derived from displacements and Berry phases for the dielectric response (r2SCAN+U) predicts that fresnoite-type V3K2O8 has a lowest IR-active phonon frequency of 42 cm^-1.
derived from displacements and Berry phases for the dielectric response (r2SCAN+U) gives RbCr3O8 (C2/m) a lowest IR-active phonon frequency of 56 cm^-1.
derived from displacements and Berry phases for the dielectric response (r2SCAN) gives GdScO3 (Pnma) a lowest IR-active phonon frequency of 98 cm^-1.
derived from displacements and Berry phases for the dielectric response (r2SCAN+U) predicts that VMnBiO5 (P-1) has a lowest IR-active phonon frequency of 102 cm^-1.